Calculated properties

According to DFT (PBE), orthorhombic Ga3AlN2P2 [#35] ((001) biaxial strain, ε = +3.6%) has a strain energy of 20.33 meV per atom and an average in-plane stress (σxx + σyy)/2 (tensile > 0) of 5.455 GPa. According to DFT (PBEsol), trigonal ordered Mg0.25Zn0.75S [#156] ((0001) biaxial strain, ε = +3%) has a strain energy of 14.11 meV per atom and an average in-plane stress (σxx + σyy)/2 (tensile > 0) of 3.741 GPa. According to MACE-MPA-0 (machine-learned potential), monoclinic RuNiSi2 [#4] (uniaxial [010] strain of +1%) has a strain energy of 0.760 meV per atom and a tension-positive uniaxial stress of 1.985 GPa. According to PET-OMAD-S+D3(BJ) (machine-learned potential), trigonal BaCd2P2 [#164] ((11-20) biaxial strain, ε = +1%) has a strain energy of 1.698 meV per atom and an average in-plane stress (σxx + σyy)/2 (tensile > 0) of 1.137 GPa.